Computed values

[r2SCAN with HSE06's shift] amorphous 43HfO2–24ZrO2–19MgO–14SiO2 (mol%) (remark: a learned potential made the glass): calculated Tauc gap = 5.53 eV, refractive index at 633 nm = 1.979
[r2SCAN with HSE06's shift] amorphous 58.6SiO2–26.4SrO–12.1Al2O3–2.9B2O3 (mol%) (remark: a learned potential made the glass): calculated Tauc gap = 6.36 eV, refractive index at 633 nm = 1.556
[r2SCAN with HSE06's shift] amorphous Si0.36Al0.33Sr0.31O0.731N0.529 (remark: a learned potential made the glass): calculated Tauc gap = 4.30 eV, refractive index at 633 nm = 1.818
[r2SCAN with HSE06's shift] amorphous As35Ge9S56 (remark: a learned potential made the glass; this method failed a lab check: Tauc gap, between like materials): calculated Tauc gap = 2.04 eV
[r2SCAN with HSE06's shift] amorphous Si0.53Mg0.39B0.08O1.241N0.219 (remark: a learned potential made the glass): calculated Tauc gap = 5.88 eV, refractive index at 633 nm = 1.638
[r2SCAN with HSE06's shift] amorphous As30Sn6Se48Te16 (remark: a learned potential made the glass; this method failed a lab check: Tauc gap, between like materials): calculated Tauc gap = 1.20 eV
[r2SCAN with HSE06's shift] amorphous 26.2Nb2O5–46.2ZrO2–15.4Y2O3–12.3Sc2O3 (mol%) (remark: a learned potential made the glass): calculated Tauc gap = 4.40 eV, refractive index at 633 nm = 2.163
[r2SCAN with HSE06's shift] amorphous Si0.62Zr0.22Ca0.16O0.649N0.794 (remark: a learned potential made the glass): calculated Tauc gap = 3.77 eV, refractive index at 633 nm = 2.033
[r2SCAN with HSE06's shift] amorphous 86Y2O3–14Nb2O5 (mol%) (remark: a learned potential made the glass): calculated Tauc gap = 4.64 eV, refractive index at 633 nm = 2.023
[r2SCAN with HSE06's shift] amorphous 27SiO2–12GeO2–61TeO2 (mol%) (remark: a learned potential made the glass): calculated Tauc gap = 3.86 eV, refractive index at 633 nm = 1.928
[r2SCAN with HSE06's shift] amorphous 58.2HfO2–36ZrO2–5.8Ta2O5 (mol%) (remark: a learned potential made the glass): calculated Tauc gap = 5.15 eV, refractive index at 633 nm = 2.126
[r2SCAN with HSE06's shift] amorphous Hf64Ta19Sc12Ti5 oxide (remark: a learned potential made the glass): calculated Tauc gap = 4.79 eV, refractive index at 633 nm = 2.120
[r2SCAN with HSE06's shift] amorphous Si oxynitride with 76% N (remark: a learned potential made the glass): calculated Tauc gap = 4.76 eV, refractive index at 633 nm = 1.924
[r2SCAN with HSE06's shift] amorphous Si61Al30P9 oxide (remark: a learned potential made the glass): calculated Tauc gap = 6.84 eV, refractive index at 633 nm = 1.513
[r2SCAN with HSE06's shift] amorphous Ge23Sb23Se54 (remark: a learned potential made the glass; this method failed a lab check: Tauc gap, between like materials): calculated Tauc gap = 1.10 eV
[r2SCAN with HSE06's shift] amorphous Zr62Hf38 oxynitride with 20% N (remark: a learned potential made the glass): calculated Tauc gap = 3.63 eV, refractive index at 633 nm = 2.336
[r2SCAN with HSE06's shift] amorphous Si0.76Al0.18B0.06O0.825N0.703 (remark: a learned potential made the glass): calculated Tauc gap = 5.33 eV, refractive index at 633 nm = 1.752
[r2SCAN with HSE06's shift] amorphous Ge12Sn11Te39Se38 (remark: a learned potential made the glass; this method failed a lab check: Tauc gap, between like materials): calculated Tauc gap = 0.773 eV
[r2SCAN with HSE06's shift] amorphous 71HfO2–29Al2O3 (mol%) (remark: a learned potential made the glass): calculated Tauc gap = 5.68 eV, refractive index at 633 nm = 1.950
[r2SCAN with HSE06's shift] amorphous Zn66Hf25W9 oxide (remark: a learned potential made the glass): calculated Tauc gap = 3.77 eV, refractive index at 633 nm = 2.039
[r2SCAN with HSE06's shift] amorphous Hf64Ta20Si16 oxide (remark: a learned potential made the glass): calculated Tauc gap = 5.07 eV, refractive index at 633 nm = 1.994
[r2SCAN with HSE06's shift] amorphous Ge20S40Se40 (remark: a learned potential made the glass; this method failed a lab check: Tauc gap, between like materials): calculated Tauc gap = 2.14 eV
[r2SCAN with HSE06's shift] amorphous Sb42Se33Te25 (remark: a learned potential made the glass; this method failed a lab check: Tauc gap, between like materials): calculated Tauc gap = 0.957 eV
[r2SCAN with HSE06's shift] amorphous Ge32Si16Te52 (remark: a learned potential made the glass; this method failed a lab check: Tauc gap, between like materials): calculated Tauc gap = 0.613 eV